Compound, Space group, Functional, Theoretical excess of the least direct gap over the band gap by DD-RSH-CAM [eV]
Ca3C3Cl2, C2/m, DD-RSH-CAM, 0.30